Computed values

monoclinic LuInO2F2 in Pc, #7 by WC (remark: doubtful: it includes the strain energy of another functional's geometry) => energy relative to the composition-weighted average of InOF and LuOF in their P21/c forms 21.79 meV per atom